Within r²SCAN+rVV10, cluster of 5 Nb atoms on W(110) (most stable flat-lying geometry) is found to have a shortest Nb-Nb bond length in the cluster of 2.72 Å, a shortest distance to a surface W atom of 2.56 Å, a net Bader charge of the cluster of 1.25 e, a Σm_Hirshfeld over the cluster atoms (spin only) of 0.6 μ_B and an E_adh, frozen free-cluster reference (positive = bound) of 22.35 eV.